First-principles data

Crystal, Case, Functional, Remark, Result
gaseous WOCl4(PMe3), name: tetrachlorooxo(trimethylphosphine)tungsten, binary-encounter-Bethe (BEB) theory on G0W0 levels//ωB97X-D3(BJ), not checked against measurements, peak total electron-impact ionization cross section 33.5 Å²; electron energy at the peak of the ionization cross section 70 eV
gaseous InHFCl, name: chlorofluorohydridoindium, binary-encounter-Bethe (BEB) theory on Hartree-Fock orbitals with an ωB97M-V threshold, this method missed its lab check, peak total electron-impact ionization cross section 7.87 Å²
gaseous GeF(OH)2, name: fluorodihydroxogermanium, binary-encounter-Bethe (BEB) theory on G0W0 levels//ωB97X-D3(BJ), this method missed its lab check, peak total electron-impact ionization cross section 8.09 Å²
gaseous TaCl2(NMe2), name: dichloro(dimethylamido)tantalum, binary-encounter-Bethe (BEB) theory on G0W0 levels//ωB97X-D3(BJ), not checked against measurements; a ground state's spin is unsure; spin-contaminated, peak total electron-impact ionization cross section 21.0 Å²; electron energy at the peak of the ionization cross section 68 eV
gaseous Bi(OH)3, name: trihydroxobismuth, binary-encounter-Bethe (BEB) theory on G0W0 levels//ωB97X-D3(BJ), this method missed its lab check, peak total electron-impact ionization cross section 10.4 Å²
gaseous CaO, name: calcium monoxide, binary-encounter-Bethe (BEB) theory on Hartree-Fock orbitals with an ωB97M-V threshold, this method missed its lab check, peak total electron-impact ionization cross section 8.14 Å²
gaseous TiCl4(CO), name: carbonyltetrachlorotitanium, binary-encounter-Bethe (BEB) theory on G0W0 levels//ωB97X-D3(BJ), not checked against measurements, peak total electron-impact ionization cross section 19.5 Å²; electron energy at the peak of the ionization cross section 74 eV
gaseous B(CF3)Cl2, name: dichloro(trifluoromethyl)borane, binary-encounter-Bethe (BEB) theory on G0W0 levels//ωB97X-D3(BJ), this method missed its lab check, peak total electron-impact ionization cross section 12.4 Å²